DFT (r2SCAN) predicts that SrPtSn2Si [I4mm, No. 107] has a lattice constant a of 4.669 Å, a lattice constant c of 10.74 Å, a density of 7.779 g/cm³ and a mean distance to the nearest neighbour of 2.695 Å. DFT (r2SCAN) predicts that SrZn2O3 [Immm, No. 71] has a lattice constant a of 3.322 Å, a lattice constant b of 4.261 Å, a lattice constant c of 10.43 Å, a density of 5.991 g/cm³ and a mean distance to the nearest neighbour of 2.103 Å. DFT-PBEsol predicts that Ti3InO [Pm-3m, No. 221] has a lattice constant a of 4.154 Å, a density of 6.359 g/cm³, a mean distance to the nearest neighbour of 2.249 Å and a mean distance from O to its 6 nearest neighbours of 2.077 Å. DFT (r2SCAN) predicts that NiAs-type ScTe [P6_3/mmc, No. 194] (+1% biaxial strain in the (11-20) plane) has a lattice constant a of 4.158 Å, a lattice constant c of 6.992 Å, a density of 5.526 g/cm³, a mean distance to the nearest neighbour of 2.957 Å, a shortest distance from Sc to its first shell of neighbours of 2.957 Å and a longest distance from Sc to its first shell of neighbours of 2.968 Å. As measured, unstrained ScTe (NiAs type, P63/mmc) has a = 4.12, c = 6.748 Å. As measured, unstrained ScTe (hexagonal, P63/mmc) has a density of 5.65 g/cm³ (298 K). DFT (r2SCAN) gives Ca2NI [P6_3/mmc, No. 194] (at 1 GPa) a lattice constant a of 3.785 Å, a lattice constant c of 14.41 Å, a density of 4.106 g/cm³, a mean distance to the nearest neighbour of 2.680 Å, a shortest distance from I to its first shell of neighbours of 3.256 Å and a longest distance from I to its first shell of neighbours of 3.256 Å. DFT (r2SCAN) predicts that Pt2AgCu5 [P4/mmm, No. 123] has a lattice constant a of 3.857 Å, a lattice constant c of 7.096 Å, a density of 12.83 g/cm³ and a mean distance to the nearest neighbour of 2.600 Å. DFT (r2SCAN) gives WRh3 [I4/mmm, No. 139] (at 5 GPa) a lattice constant a of 3.826 Å, a lattice constant c of 7.595 Å, a density of 14.72 g/cm³, a mean distance to the nearest neighbour of 2.695 Å and a mean distance from the Rh site to its 12 nearest neighbours of 2.699 Å. DFT (r2SCAN) predicts that Lu2AsBi [R-3m] (-1.2% biaxial strain in the (0001) plane) has a lattice constant a of 4.119 Å, a lattice constant c of 21.00 Å, a density of 10.24 g/cm³, a mean distance to the nearest neighbour of 2.906 Å, a shortest distance from As to its first shell of neighbours of 2.857 Å and a longest distance from As to its first shell of neighbours of 2.857 Å. DFT (r2SCAN) predicts that L11 PtCu has a lattice constant a of 2.716 Å, a lattice constant c of 12.79 Å, a density of 15.77 g/cm³, a mean distance to the nearest neighbour of 2.646 Å, a shortest distance from Cu to its first shell of neighbours of 2.646 Å and a longest distance from Cu to its first shell of neighbours of 2.716 Å. Experiment gives it a = 2.7, c = 12.9 Å (L1_1 (rhombohedral, ordered)). Experiment gives PtCu (hongshiite, R-3m) a density of 15.63 g/cm³. hybrid DFT (HSE06) predicts that ordered Ga0.8Al0.2P0.8Sb0.2 [Imm2, No. 44] has a lattice constant a of 3.955 Å, a lattice constant b of 19.83 Å, a lattice constant c of 5.593 Å, a density of 4.176 g/cm³, a mean distance to the nearest neighbour of 2.393 Å and a shortest distance from P to its first shell of neighbours of 2.362 Å. hybrid DFT (HSE06) predicts that Cd7S4TeSe2 [Cm] has a lattice constant a of 30.59 Å, a lattice constant b of 4.281 Å, a lattice constant c of 6.045 Å, a density of 5.139 g/cm³, a mean distance to the nearest neighbour of 2.586 Å and a β of the conventional cell of 101.4 °. DFT (r2SCAN) predicts that MgLa2Y [I-4m2, No. 119] has a lattice constant a of 5.028 Å, a lattice constant c of 10.30 Å, a density of 4.987 g/cm³ and a mean distance to the nearest neighbour of 3.556 Å.